First-principles data

* Hf3Pt2Ag3 in P-62m: MACE-MPA-0 (machine-learned potential) volume 19 Å^3/atom
* Hg2Zn3SeTe4 in Cm: Stillinger-Weber (force field) volume 29 Å^3/atom
* TaSiGe2 in P-4m2: GGA-PBEsol volume 23 Å^3/atom
* Ti4Fe4Co3IrIn4 in P-43m: r²SCAN volume 14 Å^3/atom